Computed values

formula & space group & method & result \\
\hline
CaNiAgGe2 & I-4m2 & r²SCAN & wavelength (dip in reflectance) 580 nm; reflectance (dip in reflectance) 35 % \\
GaIrMnNb & No. 216 & r²SCAN & absorption of a small sphere in water (400 to 700 nm) 9.5 μm²/μm³; absorption of a small sphere in water (700 to 1350 nm) 4.9 μm²/μm³ \\
BaGeWO6 & No. 163 & r²SCAN & mean Bader basin volume (Ba) 25.6 Å³; mean Bader basin volume (Ge) 6.2 Å³; mean Bader basin volume (W) 8.8 Å³; mean Bader basin volume (O) 15.1 Å³ \\
Pd3Sc3Ge2Si & No. 189 & r²SCAN & mean Bader charge (Sc) 1.60 e; mean Bader charge (Pd) -0.87 e; mean Bader charge (Ge) -1.07 e; mean Bader charge (Si) -0.04 e \\